First-principles data

Formula  System  Functional  Remark  Result
water attack on cluster-modeled GaSb (Ga(OH)₂(H₂O)-SbH₂) with Ga-Sb bond rupture in aqueous solution  hydrolysis in pure water, 3 additional explicit water molecules  LC-ωPBE-D3(BJ)/SMD//B3LYP-D4  this method missed its lab check; includes the metal's uptake of water; the metal may hold too few waters  Gibbs energy of the reactant complex relative to the separated reactants (25 °C) -3.2 kJ/mol; Gibbs energy of the first transition state relative to the separated reactants (H transfer, 25 °C) 84.3 kJ/mol; Gibbs energy of the intermediate relative to the separated reactants (with the bond whole and no new group other than water on the metal, 25 °C) 36.5 kJ/mol; Gibbs energy of the second transition state relative to the separated reactants (Ga-O forms and Ga-Sb breaks, 25 °C) 49.4 kJ/mol; Gibbs energy of the product complex relative to the separated reactants (25 °C) 3.7 kJ/mol
combined attack of H₃PO₄(aq) and H₃O⁺(aq) that cleaves the Si–N bond in silicon nitride modeled as the cluster Si(NHSiH₃)₃-NH₂  microsolvated by 3 additional H2O, c(preassociated etchant) = 1 mol/L, associative path  PBE0-D3(BJ)/SMD//B3LYP-D4  this method missed its lab check  Gibbs energy of the reactant complex relative to the separated reactants (25 °C) -25.4 kJ/mol; Gibbs energy of the first intermediate relative to the separated reactants (adduct, 25 °C) -31.3 kJ/mol; Gibbs energy of the second transition state relative to the separated reactants (H transfer, 25 °C) -35.1 kJ/mol; Gibbs energy of the second intermediate relative to the separated reactants (adduct, 25 °C) -54.4 kJ/mol; Gibbs energy of the third transition state relative to the separated reactants (Si-N breaks, 25 °C) -36.8 kJ/mol; Gibbs energy of the product complex relative to the separated reactants (25 °C) -97.7 kJ/mol
Si–Si backbond rupture by HF₂⁻ in an aqueous medium at a Si(100) site modeled as SiH(OH)-Si on an edge of a Si10 cage with H termination  extra explicit waters: 3, etchant: 1 M, mechanism: associative  LC-ωPBE-D3(BJ)/SMD//B3LYP-D4  this method missed its lab check  Gibbs energy of the reactant complex relative to the separated reactants (25 °C) 18.0 kJ/mol; Gibbs energy of the first transition state relative to the separated reactants (Si-F forms and 2 H transfers, 25 °C) 60.5 kJ/mol; Gibbs energy of the first intermediate relative to the separated reactants (adduct, 25 °C) 46.0 kJ/mol; Gibbs energy of the second intermediate relative to the separated reactants (with the bond broken and a new group on the center, 25 °C) 66.2 kJ/mol; Gibbs energy of the third transition state relative to the separated reactants (H transfer, 25 °C) 70.2 kJ/mol; Gibbs energy of the product complex relative to the separated reactants (25 °C) -61.3 kJ/mol
the aqueous cleavage of the Ta-O bond of TaO(OH)2-OTaO(OH)2 (a cluster model of Ta2O5) by acid hydrolysis with H3O⁺  2 further explicit waters, etchant at 1 mol/L, hydrolysis  r²SCAN-D4/SMD//B3LYP-D4  this method missed its lab check; includes the metal's uptake of water; the metal may hold too few waters; forms with a further bridge, which can be much lower, were left out  Gibbs energy of the reactant complex relative to the separated reactants (25 °C) -58.5 kJ/mol; Gibbs energy of the transition state relative to the separated reactants (Ta-O breaks, 25 °C) 6.7 kJ/mol; Gibbs energy of the product complex relative to the separated reactants (25 °C) -24.5 kJ/mol
Si–N bond cleavage by F⁻ in the silicon nitride cluster model Si(NH₂)₂F-NH₂ in aqueous solution  extra explicit waters: 3, etchant: 1 M, mechanism: associative  ωB97M-V/C-PCM//B3LYP-D4  this method missed its lab check  Gibbs energy of the reactant complex relative to the separated reactants (25 °C) 44.4 kJ/mol; Gibbs energy of the first transition state relative to the separated reactants (Si-O forms, 25 °C) 66.2 kJ/mol; Gibbs energy of the first intermediate relative to the separated reactants (adduct, 25 °C) 54.5 kJ/mol; Gibbs energy of the second transition state relative to the separated reactants (2 H transfers, 25 °C) 67.4 kJ/mol; Gibbs energy of the second intermediate relative to the separated reactants (adduct, 25 °C) -4.4 kJ/mol; Gibbs energy of the third intermediate relative to the separated reactants (adduct, 25 °C) 1.1 kJ/mol
aqueous-phase Br₂ oxidation of the Si(OH)₃-SiH₃ cluster model of Si at its Si-Si bond  concerted oxidation with 3 additional explicit waters, etchant concentration 1 mol L⁻¹  ωB97M-V/SMD//B3LYP-D4  this method missed its lab check; a structure keeps a stray imaginary mode  Gibbs energy of the reactant complex relative to the separated reactants (25 °C) 25.3 kJ/mol
the aqueous cleavage of the Si-O bond of Si(OH)2-O in the ring Si(OH)2O(SiH2O)3 (a cluster model of SiO2) by HF2⁻  3 further explicit waters, etchant at 1 mol/L, associative path  PBE0-D3(BJ)/SMD//B3LYP-D4  this method missed its lab check  Gibbs energy of the reactant complex relative to the separated reactants (25 °C) 10.1 kJ/mol; Gibbs energy of the first transition state relative to the separated reactants (Si-F forms, 25 °C) 50.2 kJ/mol; Gibbs energy of the intermediate relative to the separated reactants (adduct, 25 °C) 35.3 kJ/mol; Gibbs energy of the second transition state relative to the separated reactants (Si-O breaks and H transfer, 25 °C) 44.4 kJ/mol; Gibbs energy of the product complex relative to the separated reactants (25 °C) 12.4 kJ/mol
the aqueous cleavage of the Si-N bond of SiF3-NHSiH3 (a cluster model of silicon nitride) by HF with acetic acid  3 further explicit waters, etchant at 1 mol/L, its parts already together, associative path  r²SCAN-D4/SMD//B3LYP-D4  this method missed its lab check  Gibbs energy of the reactant complex relative to the separated reactants (25 °C) 17.7 kJ/mol; Gibbs energy of the first transition state relative to the separated reactants (Si-F forms and H transfer, 25 °C) 25.4 kJ/mol; Gibbs energy of the first intermediate relative to the separated reactants (adduct, 25 °C) -5.2 kJ/mol; Gibbs energy of the second transition state relative to the separated reactants (2 H transfers, 25 °C) -1.9 kJ/mol; Gibbs energy of the second intermediate relative to the separated reactants (adduct, 25 °C) -26.0 kJ/mol; Gibbs energy of the third transition state relative to the separated reactants (Si-O forms, 25 °C) -15.9 kJ/mol
aqueous cleavage of the Si-F bond of SiF3-F by HO2⁻ (keeping its O-O bond)  extra explicit waters: 3, etchant: 1 M, mechanism: associative  ωB97M-V/SMD//B3LYP-D4  this method missed its lab check  Gibbs energy of the reactant complex relative to the separated reactants (25 °C) 18.9 kJ/mol; Gibbs energy of the first intermediate relative to the separated reactants (adduct, 25 °C) -83.6 kJ/mol; Gibbs energy of the second transition state relative to the separated reactants (Si-O forms, 25 °C) -67.9 kJ/mol; Gibbs energy of the second intermediate relative to the separated reactants (adduct, 25 °C) -85.2 kJ/mol; Gibbs energy of the third transition state relative to the separated reactants (3 H transfers, 25 °C) -56.9 kJ/mol; Gibbs energy of the third intermediate relative to the separated reactants (adduct, 25 °C) -83.7 kJ/mol
aqueous-phase silicon–nitrogen bond hydrolysis assisted by H₃PO₄ in silicon nitride modeled as the SiH(OH)₂-NHSiH₃ cluster  extra explicit waters: 3, etchant: 1 M, mechanism: associative  LC-ωPBE-D3(BJ)/SMD//B3LYP-D4  this method missed its lab check  Gibbs energy of the reactant complex relative to the separated reactants (25 °C) 13.9 kJ/mol; Gibbs energy of the first transition state relative to the separated reactants (Si-O forms, 25 °C) 45.2 kJ/mol; Gibbs energy of the first intermediate relative to the separated reactants (adduct, 25 °C) 22.8 kJ/mol; Gibbs energy of the second intermediate relative to the separated reactants (adduct, 25 °C) 11.6 kJ/mol; Gibbs energy of the third transition state relative to the separated reactants (Si-N breaks, 25 °C) 17.5 kJ/mol; Gibbs energy of the product complex relative to the separated reactants (25 °C) -33.9 kJ/mol
peracetic acid oxidation of the Ge–Ge bond of the Ge model cluster GeF₃–GeH₃ in water  3 additional explicit water molecules, 1 M etchant, stepwise oxidation  ωB97M-V/C-PCM//B3LYP-D4  this method missed its lab check  Gibbs energy of the reactant complex relative to the separated reactants (25 °C) 26.4 kJ/mol; Gibbs energy of the first transition state relative to the separated reactants (Ge-O forms, Ge-Ge breaks and H transfer, 25 °C) 50.2 kJ/mol; Gibbs energy of the first intermediate relative to the separated reactants (with the bond broken and nothing in its place, 25 °C) 9.4 kJ/mol; Gibbs energy of the second intermediate relative to the separated reactants (with the bond broken and nothing in its place, 25 °C) 16.6 kJ/mol; Gibbs energy of the third intermediate relative to the separated reactants (with the bond broken and nothing in its place, 25 °C) 9.9 kJ/mol; Gibbs energy of the fourth transition state relative to the separated reactants (Ge-O forms, Ge-O breaks, O-O breaks and H transfer, 25 °C) 79.1 kJ/mol
aqueous cleavage of the Ge-Cl bond of Ge(OH)3-Cl by HF with H3O⁺  microsolvated by 3 additional H2O, c(preassociated etchant) = 1 mol/L, associative path  PBE0-D3(BJ)/SMD//B3LYP-D4  this method missed its lab check  Gibbs energy of the reactant complex relative to the separated reactants (25 °C) 21.7 kJ/mol; Gibbs energy of the first transition state relative to the separated reactants (Ge-F forms and H transfer, 25 °C) 31.9 kJ/mol; Gibbs energy of the intermediate relative to the separated reactants (adduct, 25 °C) 22.6 kJ/mol; Gibbs energy of the second transition state relative to the separated reactants (Ge-Cl breaks, 25 °C) 46.3 kJ/mol; Gibbs energy of the product complex relative to the separated reactants (25 °C) 39.5 kJ/mol
aqueous cleavage of the Si-C bond of Si(OH)3-CH2SiH3 (a cluster model of SiC or SiCO) by water (helped by NH3)  extra explicit waters: 3, etchant: 1 M, mechanism: associative  PBE0-D3(BJ)/SMD//B3LYP-D4  this method missed its lab check  Gibbs energy of the reactant complex relative to the separated reactants (25 °C) 8.5 kJ/mol; Gibbs energy of the first transition state relative to the separated reactants (Si-O forms and H transfer, 25 °C) 63.5 kJ/mol; Gibbs energy of the intermediate relative to the separated reactants (adduct, 25 °C) 59.8 kJ/mol; Gibbs energy of the second transition state relative to the separated reactants (Si-C breaks and H transfer, 25 °C) 131.9 kJ/mol; Gibbs energy of the product complex relative to the separated reactants (25 °C) -65.8 kJ/mol
the aqueous cleavage of the Si-O bond of Si(OH)3-OCH3 (a cluster model of deposited SiO2) by water  3 further explicit waters, in pure water, associative path  r²SCAN-D4/SMD//B3LYP-D4  this method missed its lab check  Gibbs energy of the reactant complex relative to the separated reactants (25 °C) 2.4 kJ/mol; Gibbs energy of the first transition state relative to the separated reactants (Si-O forms, 25 °C) 53.7 kJ/mol; Gibbs energy of the first intermediate relative to the separated reactants (adduct, 25 °C) 51.5 kJ/mol; Gibbs energy of the second transition state relative to the separated reactants (3 H transfers, 25 °C) 74.1 kJ/mol; Gibbs energy of the second intermediate relative to the separated reactants (adduct, 25 °C) 48.1 kJ/mol; Gibbs energy of the third transition state relative to the separated reactants (Si-O breaks, 25 °C) 53.2 kJ/mol
aqueous reaction of HF with Si(NHSiH₃)(OH)₂–NHSiH₃ (a molecular model of silicon nitride) to cleave the Si–N linkage  extra explicit waters: 3, etchant: 1 M, mechanism: associative  r²SCAN-D4/SMD//B3LYP-D4  this method missed its lab check  Gibbs energy of the reactant complex relative to the separated reactants (25 °C) 22.7 kJ/mol; Gibbs energy of the first transition state relative to the separated reactants (Si-F forms, 25 °C) 49.1 kJ/mol; Gibbs energy of the first intermediate relative to the separated reactants (adduct, 25 °C) -12.1 kJ/mol; Gibbs energy of the second intermediate relative to the separated reactants (adduct, 25 °C) -9.0 kJ/mol; Gibbs energy of the second transition state relative to the separated reactants (Si-N breaks, 25 °C) -5.5 kJ/mol; Gibbs energy of the product complex relative to the separated reactants (25 °C) -38.2 kJ/mol
aqueous-phase silicon–nitrogen bond hydrolysis assisted by H₃PO₄ in silicon nitride modeled as the Si(NHSiH₃)₂(OH)-NHSiH₃ cluster  extra explicit waters: 3, etchant: 1 M, mechanism: associative  LC-ωPBE-D3(BJ)/SMD//B3LYP-D4  this method missed its lab check  Gibbs energy of the reactant complex relative to the separated reactants (25 °C) 30.9 kJ/mol; Gibbs energy of the first transition state relative to the separated reactants (Si-O forms, 25 °C) 45.7 kJ/mol; Gibbs energy of the first intermediate relative to the separated reactants (adduct, 25 °C) 14.4 kJ/mol; Gibbs energy of the second transition state relative to the separated reactants (H transfer, 25 °C) 20.5 kJ/mol; Gibbs energy of the second intermediate relative to the separated reactants (adduct, 25 °C) 2.5 kJ/mol; Gibbs energy of the third transition state relative to the separated reactants (Si-O forms, 25 °C) 48.6 kJ/mol
the aqueous cleavage of the In-As bond of In(OH)2(H2O)-AsH2 (a cluster model of InAs) by HBr  3 further explicit waters, etchant at 1 mol/L, its parts already together, a path on which the metal first binds the new group  DLPNO-CCSD(T)/CBS//B3LYP-D4 plus ωB97M-V/SMD solvation  this method missed its lab check; includes the metal's uptake of water; the metal may hold too few waters  Gibbs energy of the reactant complex relative to the separated reactants (25 °C) -52.0 kJ/mol; Gibbs energy of the first transition state relative to the separated reactants (In-Br forms, 25 °C) -33.6 kJ/mol; Gibbs energy of the first intermediate relative to the separated reactants (with the bond whole and a new group other than water on the metal, 25 °C) -77.4 kJ/mol; Gibbs energy of the second transition state relative to the separated reactants (3 H transfers, 25 °C) 31.2 kJ/mol; Gibbs energy of the second intermediate relative to the separated reactants (with the bond whole and a new group other than water on the metal, 25 °C) -15.7 kJ/mol; Gibbs energy of the third transition state relative to the separated reactants (In-As breaks, 25 °C) -8.5 kJ/mol
Si-Cl bond breaking in SiH₃-Cl (etchant: HF, solvent: water)  extra explicit waters: 3, etchant: 1 M, mechanism: associative  ωB97M-V/C-PCM//B3LYP-D4  this method missed its lab check  Gibbs energy of the reactant complex relative to the separated reactants (25 °C) 26.8 kJ/mol; Gibbs energy of the first transition state relative to the separated reactants (Si-F forms and 2 H transfers, 25 °C) 32.5 kJ/mol; Gibbs energy of the intermediate relative to the separated reactants (adduct, 25 °C) 18.8 kJ/mol; Gibbs energy of the product complex relative to the separated reactants (25 °C) -3.8 kJ/mol
aqueous wet-etch step in which water, with help from H₂SO₄, breaks the Si-O bond of the low-k OSG model Si(CH₃)(OH)₂-OSiH₃  microsolvated by 3 additional H2O, c(preassociated etchant) = 1 mol/L, associative path  r²SCAN-D4/SMD//B3LYP-D4  this method missed its lab check  Gibbs energy of the reactant complex relative to the separated reactants (25 °C) 14.0 kJ/mol; Gibbs energy of the first transition state relative to the separated reactants (Si-O forms, 25 °C) 70.3 kJ/mol; Gibbs energy of the first intermediate relative to the separated reactants (adduct, 25 °C) 63.3 kJ/mol; Gibbs energy of the second transition state relative to the separated reactants (H transfer, 25 °C) 65.5 kJ/mol; Gibbs energy of the second intermediate relative to the separated reactants (adduct, 25 °C) 68.9 kJ/mol; Gibbs energy of the third transition state relative to the separated reactants (Si-O breaks and H transfer, 25 °C) 74.3 kJ/mol
splitting of the silicon–fluorine bond of Si(SiH₃)₃–F (a cluster mimicking silicon etched with a halogen) by solvent water with assistance from HF  extra explicit waters: 3, etchant: 1 M, mechanism: associative  DLPNO-CCSD(T)/CBS//B3LYP-D4 plus ωB97M-V/SMD solvation  this method missed its lab check  Gibbs energy of the reactant complex relative to the separated reactants (25 °C) 34.6 kJ/mol; Gibbs energy of the intermediate relative to the separated reactants (adduct, 25 °C) 51.0 kJ/mol; Gibbs energy of the second transition state relative to the separated reactants (Si-F breaks and H transfer, 25 °C) 88.1 kJ/mol; Gibbs energy of the product complex relative to the separated reactants (25 °C) 56.8 kJ/mol
cleavage of the Ge–Si bond by aqueous OH⁻ in the GeH(OH)₂-SiH₃ cluster model of SiGe  extra explicit waters: 3, etchant: 1 M, mechanism: associative  PBE0-D3(BJ)/SMD//B3LYP-D4  this method missed its lab check  Gibbs energy of the reactant complex relative to the separated reactants (25 °C) 11.6 kJ/mol; Gibbs energy of the first transition state relative to the separated reactants (Ge-O forms and H transfer, 25 °C) 29.9 kJ/mol; Gibbs energy of the first intermediate relative to the separated reactants (adduct, 25 °C) 27.8 kJ/mol; Gibbs energy of the second transition state relative to the separated reactants (Ge-Si breaks, 25 °C) 80.2 kJ/mol; Gibbs energy of the second intermediate relative to the separated reactants (with the bond broken and a new group on the center, 25 °C) 68.6 kJ/mol; Gibbs energy of the third transition state relative to the separated reactants (H transfer, 25 °C) 75.1 kJ/mol
aqueous-phase oxidative attack of H₂O₂ on the Ge–Ge bond of a GeH₂F-GeH₃ cluster representing germanium  3 additional explicit water molecules, 1 M etchant, stepwise oxidation  LC-ωPBE-D3(BJ)/SMD//B3LYP-D4  this method missed its lab check  Gibbs energy of the reactant complex relative to the separated reactants (25 °C) 27.2 kJ/mol; Gibbs energy of the intermediate relative to the separated reactants (adduct, 25 °C) 69.9 kJ/mol; Gibbs energy of the second transition state relative to the separated reactants (2 Ge-O bonds form, Ge-Ge breaks and O-O breaks, 25 °C) 152.5 kJ/mol; Gibbs energy of the product complex relative to the separated reactants (25 °C) -342.3 kJ/mol
aqueous Si(OSiH₃)₃-OH + H₃PO₄ reaction (Si–O cleavage, SiO₂ cluster model)  extra explicit waters: 3, etchant: 1 M, mechanism: associative  PBE0-D3(BJ)/SMD//B3LYP-D4  this method missed its lab check  Gibbs energy of the reactant complex relative to the separated reactants (25 °C) 16.4 kJ/mol; Gibbs energy of the first transition state relative to the separated reactants (Si-O forms, 25 °C) 58.3 kJ/mol; Gibbs energy of the first intermediate relative to the separated reactants (adduct, 25 °C) 51.6 kJ/mol; Gibbs energy of the second transition state relative to the separated reactants (H transfer, 25 °C) 64.2 kJ/mol; Gibbs energy of the second intermediate relative to the separated reactants (adduct, 25 °C) 57.1 kJ/mol; Gibbs energy of the third transition state relative to the separated reactants (Si-O breaks, 25 °C) 61.1 kJ/mol
aqueous-phase silicon–nitrogen bond hydrolysis assisted by NH₃ in silicon nitride modeled as the Si(NHSiH₃)₂F-NHSiH₃ cluster  extra explicit waters: 3, etchant: 1 M, mechanism: associative  LC-ωPBE-D3(BJ)/SMD//B3LYP-D4  this method missed its lab check  Gibbs energy of the reactant complex relative to the separated reactants (25 °C) 32.8 kJ/mol; Gibbs energy of the first transition state relative to the separated reactants (Si-O forms and H transfer, 25 °C) 52.5 kJ/mol; Gibbs energy of the first intermediate relative to the separated reactants (adduct, 25 °C) 18.2 kJ/mol; Gibbs energy of the second transition state relative to the separated reactants (H transfer, 25 °C) 33.2 kJ/mol; Gibbs energy of the second intermediate relative to the separated reactants (adduct, 25 °C) 15.2 kJ/mol; Gibbs energy of the third transition state relative to the separated reactants (Si-N breaks, 25 °C) 21.0 kJ/mol